Simulation summary

Task: estimate the DFT-r2SCAN result for CsLiO₆P₂ in #121.
Answer: density 3.00 g/cm3, E_hull (compound itself excluded from the hull) 67 meV per atom and cohesive energy of the solid 5.01 eV atom⁻¹

Q: What does DFT-HSE06 give for BaO₆SrTi₂ in #225?
A: The cell volume per atom is 12.2 Å³ per atom.

Q: What does DFT-r2SCAN give for AgAuF5 in P2/c?
A: The maximum on-site magnetic moment is 0.41 μB, the spontaneous magnetization is 0.00 T and the energy of the lowest non-ferromagnetic order relative to the ferromagnetic state is -54 meV per magnetic atom.

Q: What does r2SCAN+rVV10 with independent particles and HSE06's gap give for Al₄BiSe₅ in #25 (gap: HSE06, wavelength: 589, thickness: 500)?
A: The variation of the optical absorption onset with polarisation is 0.35 eV, the absorption coefficient at 589 nm is 0.00 per μm, the theoretical maximum solar cell efficiency for a film 500 nm thick is 11.5 % and the ε∞ (IPA) is 6.78.

Q: What does r2SCAN+U give for CoI₆ in #114 (remark: the magnetic order is undecided)?
A: The magnetic moment per atom is 0.00 μB/atom.

Task: estimate the PBEsol+DMFT at 600 K result for Ni₂O₄Y in #88 (double counting: following, kelvin: 600).
Answer: magnetic-ion share of the DMFT DOS at the gap edge where that share is smaller (0 if gapless or if a wide band sets the gap) 0.0 %

Q: What does DFT-PBE give for 3R-AgNiO2 in R-3m?
A: The bulk elastic modulus is 146 GPa.

Task: estimate the DFT-r2SCAN result for FLi₅Mg₃MoO₈ in #1.
Answer: magnetic moment per atom 0.00 μB/atom

Q: What does DFT-r2SCAN give for B₄IrLu in #65?
A: The cell volume per atom is 9.9 Å³ per atom.

Q: What does r2SCAN+rVV10 give for I₆LaLi₃ in #5?
A: The magnetic moment per atom is 0.00 μB/atom.

Task: estimate the r2SCAN+rVV10 result for Ag2ThF6 in P-62m.
Answer: E_f -3.02 eV atom⁻¹

Q: What does PBEsol+DMFT at 600 K give for LiMnAlF6 in P312 (double counting: following, kelvin: 600)?
A: The magnetic-ion share of the DMFT DOS at the gap edge where that share is smaller (0 if gapless or if a wide band sets the gap) is 85 % and the DMFT lasting moment m averaged over the Mn sites is 4.9 μB.

Q: What does DFT-r2SCAN give for Eu2RhPd in P21/m (remark: the magnetic order is undecided)?
A: The maximum on-site magnetic moment is 6.77 μB, the spontaneous magnetization is 1.60 T, the absolute spin polarisation at the Fermi level is 71 % and the energy of the lowest non-ferromagnetic order relative to the ferromagnetic state is 4 meV per magnetic atom.

Q: What does DFT-r2SCAN give for Bi₂CuMnO₆ in #1?
A: The density is 8.72 g/cm3, the E_hull (compound itself excluded from the hull) is 45 meV per atom and the cohesive energy of the solid is 4.24 eV atom⁻¹.

Q: What does DFT-r2SCAN give for GaGeY₃ in #62?
A: The computed bandgap is 0.00 eV.

Task: estimate the DFT-HSE06 result for NaCuO2 in C2/m.
Answer: E_f -0.95 eV atom⁻¹

Task: estimate the DFT-r2SCAN result for Ba₄Cu₃O₉Zr in #223.
Answer: E_f -2.36 eV atom⁻¹

Q: What does r2SCAN+U give for BiFe₂LiO₆ in #43?
A: The cell volume per atom is 11.5 Å³ per atom.

Task: estimate the DFT-r2SCAN result for Ba₂HfO₆Re in #51.
Answer: E_f -2.96 eV atom⁻¹

Task: estimate the DFT-r2SCAN result for LiMn2AsO6 in R3.
Answer: magnetic moment per atom 0.20 μB/atom

Q: What does r2SCAN+U give for CoF₇Fe in #74?
A: The maximum on-site magnetic moment is 4.04 μB, the spontaneous magnetization is 0.00 T and the energy of the lowest non-ferromagnetic order relative to the ferromagnetic state is -46 meV per magnetic atom.

Measurements on MoSi2 (P6422) find a density of 6.29 g/cm³ (C40, hexagonal, X-ray).
Task: estimate the DFT-r2SCAN result for β-MoSi2 in P6422.
Answer: density 6.33 g/cm3, E_hull (compound itself excluded from the hull) 30 meV per atom and cohesive energy of the solid 5.43 eV atom⁻¹

Task: estimate the DFT-r2SCAN result for Na5InO4 in Pmmn.
Answer: modulus of rigidity (G) 24.2 GPa and modulus of elasticity 63 GPa

Task: estimate the r2SCAN+rVV10 result for As₃CsMoTc₂ in #11.
Answer: density 6.10 g/cm3 and cohesive energy of the solid 4.58 eV atom⁻¹

Experiment gives CuFeS2 (I-42d) a density of 4.2 g/cm³.
Task: estimate the DFT-r2SCAN result for CuFeS2 in I-42d.
Answer: density 4.23 g/cm3, E_hull (compound itself excluded from the hull) -82 meV per atom and cohesive energy of the solid 4.16 eV atom⁻¹

Task: estimate the DFT-HSE06 result for Pr2MoO6 in I41/acd.
Answer: bulk modulus calculated with the HSE06 hybrid functional 105 GPa, G_HSE06 48 GPa and HSE06 Young's modulus 126 GPa

Q: What does DFT-r2SCAN give for BeCl₃Cs in #221?
A: The E_f is -1.59 eV atom⁻¹.

Q: What does PBE linear response, Monte Carlo give for ScHfFe4 in F-43m (transition: Curie)?
A: The linear-response Curie temperature TC is 825 K.

Q: What does DFT-r2SCAN give for CdCuMg₃Sm in #65 (remark: 4f moments left out)?
A: The magnetic moment per atom is 0.00 μB/atom.

Experiment gives GeO2 (rutile, P42/mnm) a band gap of 4.68 eV.
Task: estimate the DFT-HSE06 result for GeO2 in I213.
Answer: computed bandgap 5.67 eV

Q: What does PBE+U give for FeGaF6 in Imma?
A: The computed bandgap is 3.31 eV.

Q: What does r2SCAN+rVV10 give for GdBiI5Br in P-1?
A: The cell volume per atom is 41.9 Å³ per atom.